compound  symmetry  case  method  remark  E_surf [J m⁻²]
monoclinic rubidium fluorosulfite(001)  P2_1/m, monoclinic  13.6 Å thick film  DFT-PBE  doubtful: it includes the strain energy of another functional's geometry  0.2
tetragonal AuSn3(110)  P4/mmm, tetragonal  4.2 Å thick film  PET-MAD-S 1.6 (machine-learned potential)  -  0.5
HfZrCN  P4/mmm  (110) surface, 4.6 Å film  DFT-PBEsol  doubtful: it includes the strain energy of another functional's geometry  1.9
orthorhombic LiNO2(100)  Imm2, orthorhombic  9.9 Å thick film  DFT-PBE  -  0.0